We ran ωB97M-V//ωB97X-D3(BJ) on gaseous Ir(PF3)2⁺ (cation of: bis(trifluorophosphine)iridium) and found that its ground-state spin multiplicity (2S + 1) is 1.
We ran ωB97M-V//PBE0-D3(BJ) on gaseous RuF6 and found that its ground-state multiplicity is 3.
We ran ωB97M-V//ωB97X-D3(BJ) on gaseous MoO2⁻ (anion of: molybdenum dioxide) and found that its ground-state spin multiplicity (2S + 1) is 4.
We ran ωB97M-V//ωB97X-D3(BJ) on gaseous MoH2⁺ (rearranged, cation of: molybdenum dihydride) and found that its ground-state spin multiplicity (2S + 1) is 6.
We ran ωB97M-V//ωB97X-D3(BJ) on gaseous Si(OSiH3)⁻ (anion of: (siloxo)silicon) and found that its ground-state spin multiplicity (2S + 1) is 3.
When gaseous ReCp(CO)2(PH3) is calculated with ωB97M-V//PBE0-D3(BJ), the ground-state multiplicity is 1.
When gaseous PbOCl⁻ (anion of: chlorooxolead) is calculated with ωB97M-V//ωB97X-D3(BJ), the ground-state spin multiplicity (2S + 1) is 1.
When gaseous Co(EtCp)2 (name: bis(ethylcyclopentadienyl)cobalt) is calculated with ωB97M-V//ωB97X-D3(BJ), the ground-state spin multiplicity (2S + 1) is 2.